DFT results

Sc₂TaBiN₄ [P-6m2, #187], uniaxial strain ε = -1.5% along [1-100] | PBE | density of states within about 0.2 eV of the Fermi level: 0.280 states/eV per atom | energy relative to the unstrained cell: 2.813 meV/atom | uniaxial stress, positive in tension: -4.861 GPa
Li₂Zn [P6/mmm, #191] | PBEsol | density of states within about 0.2 eV of the Fermi level: 0.385 states/eV per atom | mean Fermi velocity: 8.282 10⁵ m/s | shear modulus (Hill average): 19.72 GPa | Young's modulus (Hill average): 49.41 GPa | elastic constant C11: 64.93 GPa | elastic constant C12: 16.98 GPa
La₃V₃Tl₂C₂ [P-4m2, #115], lattice parameters set to Sc₃V₃Tl₂C₂ values | PBE (remark: doubtful) | density of states within about 0.2 eV of the Fermi level: 0.588 states/eV per atom | spin polarisation near the Fermi level: 18.99 % | largest spin moment on one atom: 1.147 μB
TiHfCN [P4/mmm, #123], +2% equibiaxial strain in (001) | MS2 | density of states within about 0.2 eV of the Fermi level: 0.277 states/eV per atom | mean Fermi velocity: 7.090 10⁵ m/s | energy relative to the unstrained cell: 17.01 meV/atom | mean in-plane stress, positive in tension: 12.23 GPa
PtSi₂C₂Sn [Imm2, #44] | PBEsol (remark: doubtful) | density of states within about 0.2 eV of the Fermi level: 0.191 states/eV per atom
Hf₆CoBi₂ [P-62m, #189], biaxially strained by +3% in the (0001) plane, cell otherwise fixed | PBE | density of states within about 0.2 eV of the Fermi level: 0.682 states/eV per atom | energy relative to the unstrained cell: 30.19 meV/atom | mean in-plane stress, positive in tension: 6.971 GPa
Y₂RuFeSi₂ [P-4m2, #115] | TPSS | density of states within about 0.2 eV of the Fermi level: 0.796 states/eV per atom
Li₂BiNbS₆ [R3, #146] | LDA | density of states within about 0.2 eV of the Fermi level: 0.651 states/eV per atom